Simulation summary

Calculations on Ta5Mo11 in Pm with r²SCAN yield a magnetization M of 0.0 μB/atom.